{"compound": "ZnMn2Ti3(PO4)6", "space_group": "R3, rhombohedral", "method": "hybrid DFT (HSE06)", "max. atomic moment [μ_B]": 4.37, "μ0M [T]": 0.26, "min(E_non-FM) − EFM [meV per magnetic atom]": 0.0}
{"compound": "Cs3IrO4", "space_group": "I4/mmm, tetragonal", "method": "DFT (r2SCAN)", "formation energy per atom [eV per atom]": -1.37}